DFT results

We ran DFT (r2SCAN) on orthorhombic Zr$_2$Mn$_2$Sn (Cmmm, No. 65) and found that its Bader volume averaged over Zr sites is 17.0 Å³, its Bader volume averaged over Mn sites is 17.9 Å³ and its Bader volume averaged over Sn sites is 27.2 Å³.

We ran hybrid DFT (HSE06) on CaTi11O20 (P-1) and found that its computed band gap is 1.19 eV.

When tetragonal Fe$_2$Ni$_3$Zn (P4/mmm, No. 123) is calculated with DFT (r2SCAN), the formation energy per atom is -0.14 eV per atom.

When Sr2MgPd4Al3 (P-4m2) is calculated with DFT (r2SCAN), the R(450 nm) is 61 %, the R(550 nm) is 74 %, the R(633 nm) is 72 % and the R(650 nm) is 74 %.

When hexagonal YNiCu (P$\bar{6}$m2, No. 187) is calculated with DFT (r2SCAN), the V/N is 17.6 A^3/atom.

When rhombohedral Ba$_3$Dy$_4$O$_9$ (R32, No. 155) is calculated with DFT (r2SCAN), the bulk modulus B is 113 GPa.

We ran r2SCAN+rVV10 on orthorhombic SrSn$_2$O$_3$ (Pcca, No. 54) and found that its hull distance is 139 meV per atom, its energy of cohesion is 4.90 eV per atom, its density is 4.60 g/cm^3 and its E$_{form}$ (SOC) is -1.993 eV per atom.

When cubic Co$_8$IrS$_8$ (Fm$\bar{3}$m, No. 225) is calculated with DFT (r2SCAN), the interband contribution to ε$_2$ at 3 eV is 11 and the interband contribution to ε$_2$ at 5 eV is 2.1.

We ran DFT (r2SCAN) on orthorhombic Sr$_3$Al$_2$Ge$_3$ (Cmcm, No. 63) and found that its nearest-neighbour bond length d(Al–Ge) is 2.60 Å and its nearest-neighbour bond length d(Sr–Ge) is 3.03 Å.

When triclinic BaCu(SeO$_4$)$_2$ (P$\bar{1}$, No. 2) is calculated with hybrid DFT (HSE06), the maximum absolute local magnetic moment on Cu (atomic-sphere integration) is 0.80 μ_B.

When rhombohedral Bi$_2$MnGeS$_6$ (R3, No. 146) is calculated with hybrid DFT (HSE06), the computed minimum direct energy gap is 1.32 eV and the computed electronic band gap E$_g$ with SOC included is 1.19 eV.

We ran DFT (r2SCAN) on Sr2AgF8 (Immm) and found that its electron effective mass is 5.30 m₀.

When trigonal Rb$_3$YPu$_2$O$_9$ (P3m1, No. 156) is calculated with DFT (r2SCAN), the net spin magnetisation including spin-orbit coupling is 1.87 μB per formula unit.

We ran r2SCAN+rVV10 on HgBiSb (C2/m) and found that its unscreened plasma energy of the conduction electrons is 5.00 eV, its smallest principal value of unscreened ħω_p is 3.14 eV, its lowest bulk plasmon energy is 7.16 eV, its plasmonic FOM (−Re ε/Im ε) at 633 nm is 3.2, its opaque-surface solar absorptance α$_{sol}$ is 13 % and its visible light transmittance of a 10 nm film is 27 %.

When monoclinic Ba$_4$Pd$_2$Zn (Cm, No. 8) is calculated with DFT (r2SCAN), the nearest-neighbour bond length d(Pd–Zn) is 2.69 Å, the smallest palladium–palladium separation d$_{min}$ is 3.09 Å, the nearest-neighbour bond length d(Ba–Pd) is 3.19 Å and the nearest-neighbour bond length d(Ba–Zn) is 3.26 Å.

When monoclinic TlCoTc$_2$O$_8$ (C2/m, No. 12) is calculated with r2SCAN+U, the computed band gap in the semiconducting spin channel is 2.83 eV.

We ran DFT (r2SCAN) on monoclinic Sr$_3$Pt$_4$In$_2$ (C2/m, No. 12) and found that its interband contribution to ε$_2$ at 3 eV is 7.4 and its interband contribution to ε$_2$ at 5 eV is 4.8.

When tetragonal Ta$_2$Co$_2$InSb (I$\bar{4}$2d, No. 122) is calculated with DFT (r2SCAN), the size of the Co NMR quadrupolar coupling C$_Q$ is 17.1 MHz, the highest-frequency Co NQR line is 3.41 MHz, the electric field gradient V$_{zz}$ at In is -0.99 ×10²¹ V/m², the η$_Q$(In) is 0.00, the size of the In NMR quadrupolar coupling C$_Q$ is 18.4 MHz and the highest-frequency In NQR line is 3.07 MHz.

When tetragonal Pd$_5$AgGa (P4/mmm, No. 123) is calculated with DFT (r2SCAN), the average imaginary part of the interband relative permittivity (800–2500 nm) is 32.

We ran r2SCAN+rVV10 on monoclinic CsRhP$_2$S$_7$ (C2, No. 5) and found that its V/N is 24.8 A^3/atom.

We ran hybrid DFT (HSE06) on tetragonal BaMn$_4$O$_8$ (I4/m, No. 87) and found that its computed band gap in one spin channel is 4.39 eV.

We ran DFT (r2SCAN) on MnRuSi (Pnma) and found that its 3d-projected local density of states at the Fermi level per eV per manganese atom is 0.30, its 4d-projected local density of states at the Fermi level per eV per ruthenium atom is 0.50 and its 3p-projected local density of states at the Fermi level per eV per silicon atom is 0.27.

When triclinic NH$_4$FeBr$_3$ (P1, No. 1) is calculated with r2SCAN+U+rVV10, the effective mass of electrons at an angle of 3° to [1$\bar{1}$0] is 3.9 m₀ and the effective mass of electrons at an angle of 10° to [110] is 4.8 m₀.

We ran r2SCAN+rVV10 on monoclinic Al$_2$TeSCl$_2$ (Cm, No. 8) and found that its effective hole mass parallel to b is 0.19 m₀ and its hole mass 2° off the c-axis is 4.5 m₀.

When K3NaV2Cl9 (C2/m) is calculated with r2SCAN+U+rVV10, the Bader volume averaged over K sites is 22.6 Å³, the Bader volume averaged over Na sites is 8.0 Å³, the Bader volume averaged over V sites is 10.0 Å³ and the Bader volume averaged over Cl sites is 30.5 Å³.

We ran r2SCAN+U+rVV10 on KFe2PdCl8 (C2/m) and found that its effective hole mass parallel to b is 1.3 m₀.

We ran DFT (r2SCAN) on cubic LiCu$_3$ZrSe$_4$ (P$\bar{4}$3m, No. 215) and found that its formation energy per atom is -0.83 eV per atom.

When tetragonal HfCuGaGe (P4/nmm, No. 129) is calculated with DFT (r2SCAN), the real part of the relative permittivity at 633 nm is -3.8 and the imaginary permittivity ε″ at 633 nm is 14.

We ran DFT (r2SCAN) on cubic KIrIn$_3$ (Pm$\bar{3}$m, No. 221) and found that its N(E$_F$) with SOC is 0.50 per eV per atom.

When HfIr4Zn2Sn (P4/mmm) is calculated with DFT (r2SCAN), the N(E$_F$) with SOC is 0.24 per eV per atom.

We ran DFT (r2SCAN) on rhombohedral YScAsSe (R3m, No. 160) and found that its lightness in the CIE L*a*b* color space is 59, its CIELAB red-green coordinate a* is 4, its CIELAB b* is -7 and its C* value in CIELAB color space is 8.

When SrLa2YSe4 (P2/m) is calculated with r2SCAN+rVV10, the interband contribution to ε$_2$ at 3 eV is 0.83 and the interband contribution to ε$_2$ at 5 eV is 6.9.